Simulation summary

compound & symmetry & system & method & result \\
\hline
orthorhombic TaNb$_3$V$_4$Al$_4$ & No. 25 & +1% (001) biaxial strain & vdW-DF3-opt1 & V/N 15.5 A^3/atom \\
tetragonal In$_3$Ga$_2$Al$_2$P$_7$ & No. 119 & constrained to the In$_3$Ga$_2$Al$_2$As$_7$ lattice & DFT-HSE06 & theoretical lowest direct bandgap 1.466 eV \\
monoclinic SnPtS$_4$ & No. 10 & - & DFT-r2SCAN & calculated density 6.042 g/cm^3; mean NN distance 2.422 angstrom; a-axis lattice constant 5.444 angstrom; b 3.744 angstrom; c lattice constant 5.962 angstrom; β (conventional cell) 90.74 degrees \\
monoclinic WSnS$_2$Te$_2$ & No. 5 & - & PET-OMat-S (machine-learned potential) & V/N 39.9 A^3/atom \\